Computed values

non-crystalline HfAl2O5, reaction Al-O + H2 → Al-H + H-O of one molecule with one Al-O bond, reaction at the bond whose TS lies lowest of those examined by PBE0-D3(BJ) on r²SCAN+rVV10 geometries (remark: barely checked against measurements; a learned potential made the glass; probably about 0.2 eV too low, to judge by coupled cluster on molecules; the search is unsure in glasses with a metal) → activation barrier (from the molecule's lowest state beside the bond) 0.20 eV
hydroxylated monoclinic HfO2(-111), with 2.3 terminal OH and 2.3 bridging OH per nm², reaction O-H* + SiH3Me → O-SiH2Me* + H2 (first ligand exchange), 1.31 nm² cell by r²SCAN+rVV10 (remark: this method missed its lab check on barriers) → activation barrier (from the adsorbed state) 0.76 eV, transition-state energy (relative to the separated reactants) 0.12 eV, reverse barrier (from the adsorbed products) 1.40 eV, overall barrier (largest rise from any state to a later one, desorption included) 0.76 eV